r²SCAN gives Rb2PdO2(010) surface in No. 71 (6.1 Å film) a VBM depth below vacuum of 1.03 eV.